At the PET-MAD-S 1.6 (machine-learned potential) level, Mg2Cd4BeSe7 (R3m) shows a C44 of 16.33 GPa, a Poisson's ratio from the Hill-averaged bulk and shear moduli of 0.345, a longitudinal wave velocity of the polycrystalline aggregate of 3.929 km/s, a transverse elastic wave velocity in the polycrystal of 1.909 km/s and an elastic Debye temperature θD of 214.5 K.